| Formula | Symmetry | Case | Theory | Remark | Result |
|---|---|---|---|---|---|
| hexagonal cesium sodium osmium oxide Cs3NaOs2O9 | No. 194 | - | r2SCAN shifted to the HSE06 gap | - | refractive index at 589 nm 1.56 |
| rock salt BaS | - | N substituting for S (NS) | r2SCAN+rVV10 with HSE06 band edges | further charges may be stable | unpaired electrons (charge +3) 2 |
| a-InGaZnO4 | - | Cu substituting for In (CuIn), arithmetic mean over sites | r2SCAN | the same calculation in HSE06 failed its lab check; a learned potential made the glass | transition level above valence band (0/-1) 0.81 eV; transition level above valence band (-1/-2) 2.54 eV |
| monoclinic lanthanum silver nitride La4Ag2N | No. 12 | - | r2SCAN | - | field gradient's asymmetry (Ag) 0.03; field gradient Vzz (N) -0.91 ×10²¹ V/m²; field gradient's asymmetry (N) 0.17; quadrupole coupling size (N) 0.449 MHz; highest NQR line (N) 0.357 MHz |
| tetragonal copper gold aluminum telluride CuAuAl2Te4 | No. 82 | - | r2SCAN+rVV10 and r2SCAN | - | hole polaron mass 0.53 m_e |
| monoclinic calcium silver mercury bromide CaAgHgBr5 | No. 15 | - | r2SCAN+rVV10 | - | field gradient Vzz (Hg) -30.4 ×10²¹ V/m²; field gradient's asymmetry (Hg) 0.31; quadrupole coupling size (Hg) 284 MHz; highest NQR line (Hg) 144 MHz |
| rhombohedral rubidium samarium oxide RbSmO2 | No. 166 | Eu substituting for Sm (EuSm), in the growth regime where the defect forms most readily | r2SCAN with HSE06 band edges | - | formation energy with Fermi level at valence band top (charge +1) -1.11 eV; formation energy with Fermi level at valence band top (charge 0) 0.01 eV |
| full-Heusler Ni2SnYb | - | - | r2SCAN | - | states at Fermi level with spin-orbit coupling 1.85 per eV per atom |
| tetragonal intermetallic Fe6RhPt | No. 123 | - | r2SCAN | - | field gradient Vzz (Pt) 5.37 ×10²¹ V/m²; field gradient's asymmetry (Pt) 0.00 |
| La2HgO4 | C2/m | - | r2SCAN | - | field gradient Vzz (Hg) -70.0 ×10²¹ V/m²; field gradient's asymmetry (Hg) 0.09; quadrupole coupling size (Hg) 655 MHz; highest NQR line (Hg) 328 MHz |
| orthorhombic lanthanum iron boride LaFe2B6 | No. 71 | - | r2SCAN + spin-orbit coupling | - | orbital moments (spins along [0 1 −0.42], Fe) 0.027 μB; orbital moments (spins along a, Fe) 0.034 μB |
| cubic intermetallic TiRuIrIn | No. 216 | electron carriers | HSE06 + spin-orbit coupling | - | Seebeck coefficient at 600 K (doping 1e+19 per cm³) -69 μV/K |
| hexagonal yttrium manganese cobalt boride YMnCo3B | No. 191 | - | r2SCAN + spin-orbit coupling | - | orbital moments (spins along c, Mn) 0.009 μB; orbital moments (spins along a, Mn) 0.014 μB |
| tetragonal cerium iron rhodium silicide CeFeRhSi2 | No. 119 | - | r2SCAN | - | field gradient Vzz (Fe) 0.69 ×10²¹ V/m²; field gradient's asymmetry (Fe) 0.38; field gradient Vzz (Rh) -0.43 ×10²¹ V/m²; field gradient's asymmetry (Rh) 0.56; field gradient Vzz (Si) 2.46 ×10²¹ V/m²; field gradient's asymmetry (Si) 0.35 |
| orthorhombic BaClNO3 | No. 62 | Y substituting for Ba (YBa), at the chemical potentials of the host's decomposition phases | r2SCAN with HSE06 band edges | further charges may be stable | formation energy with Fermi level at valence band top (charge +1) 0.64 eV; formation energy with Fermi level at valence band top (charge 0) 4.46 eV; formation energy with Fermi level at valence band top (charge -1) 7.93 eV |
| Zr3NiAu2Al3 | P-62m | 197Au Mössbauer spectrum | r2SCAN | - | quadrupole splitting (Au) -1.82 mm/s; field gradient Vzz (Au) -17.1 ×10²¹ V/m²; field gradient's asymmetry (Au) 0.00 |